Simulation summary

Q: What does r²SCAN with half a core hole give for an O atom (neighbours Ga at 1.84 Å (which has 4 O), Ga at 2.09 Å (5 O), Zn at 2.25 Å (5 O), In at 2.25 Å (6 O)) in InGaZnO4 in the amorphous state (quenched sample no. 1, free of defects, convolved with a 1 eV broadening function, energies calibrated on the observed peak of ZnO) (remark: such values missed their lab check; a learned potential made the glass)?
A: The onset of the O K-edge absorption (where the cross-section reaches 0.25 Mb) is 532.15 eV, the centroid of the O K-edge absorption (over 528 to 548 eV) is 538.66 eV, the peak energy of the O K-edge absorption (1st of 2 peaks) is 533.6 eV and the peak energy of the O K-edge absorption (2nd of 2 peaks) is 540.1 eV.

Task: estimate the LAK with a full core hole on r²SCAN geometries result for the mean spectrum of 8 random O atoms in amorphous In-Ga-Zn oxide (In:Ga:Zn = 1:2:1) (defect-free, quenched sample 1, 1 eV broadening, energy scale calibrated to ZnO's measured peak) (remark: such values missed their lab check; a learned potential made the glass).
Answer: onset of the O K-edge absorption (where the cross-section reaches 0.25 Mb) 532.05 eV, centroid of the O K-edge absorption (over 528 to 548 eV) 538.42 eV and peak energy of the O K-edge absorption (the only peak) 535.4 eV

Task: estimate the r²SCAN with a full core hole result for an O atom (neighbours In at 2.03 Å (which has 4 O), In at 2.12 Å (5 O), In at 2.25 Å (5 O), In at 2.30 Å (6 O); 1.85 Å from the defect) at an O vacancy (charge +2; the missing O was bonded to 2 In and 1 Zn; nearest metals In at 2.3 Å, In at 2.4 Å, Zn at 2.8 Å, In at 2.8 Å and In at 3.1 Å) in amorphous In-Ga-Zn oxide (In:Ga:Zn = 2:1:2) (1 eV broadening, energy scale calibrated to ZnO's measured peak) (remark: such values missed their lab check; a learned potential made the glass).
Answer: onset of the O K-edge absorption (where the cross-section reaches 0.25 Mb) 531.77 eV, centroid of the O K-edge absorption (over 528 to 548 eV) 538.46 eV, peak energy of the O K-edge absorption (1st of 3 peaks) 533.1 eV, peak energy of the O K-edge absorption (2nd of 3 peaks) 539.2 eV and peak energy of the O K-edge absorption (3rd of 3 peaks) 542.0 eV

Q: What does LAK with a full core hole on r²SCAN geometries give for an O atom (of a hydroxyl; neighbours In at 2.27 Å (which has 6 O), In at 2.33 Å (6 O); H at 0.978 Å; 0.98 Å from the defect) at interstitial H (charge +1; as a hydroxyl; nearest metals In at 2.6 Å, In at 2.8 Å, In at 2.9 Å, In at 3.2 Å and In at 3.3 Å) in In2O3 in the amorphous state (1 eV broadening, energies calibrated against the measured ZnO peak) (remark: such values missed their lab check; a learned potential made the glass)?
A: The onset of the O K-edge absorption (where the cross-section reaches 0.25 Mb) is 533.02 eV, the centroid of the O K-edge absorption (over 528 to 548 eV) is 538.38 eV, the peak energy of the O K-edge absorption (1st of 2 peaks) is 535.6 eV and the peak energy of the O K-edge absorption (2nd of 2 peaks) is 539.0 eV.